Q: What does rev-vdW-DF2 give for Ru(cyclo-CH2CHCHCHCHCH)(CO)3 adsorbed on the Ru(10-11) surface (remark: some starts fell apart, so it may be short-lived)?
A: The shortest bond between an Ru atom of the adsorbate and an Ru atom of the surface is 2.69 Å, the minimum bond length from adsorbed-species carbon to surface ruthenium is 1.99 Å, the minimum bond length from adsorbed-species hydrogen to surface ruthenium is 1.96 Å, the minimum bond length from adsorbed-species oxygen to surface ruthenium is 2.23 Å, the length of the longest Ru-C bond within the adsorbed species is 2.23 Å and the max. C-C bond length (adsorbate) is 1.53 Å.